Computed values

SnHfCd$_{2}$O$_{6}$ (No. 14); TPSS (remark: doubtful: it includes the strain energy of another functional's geometry); energy of mixing from CdSnO3 and CdHfO3 in the Pnma structure -3.974 meV/atom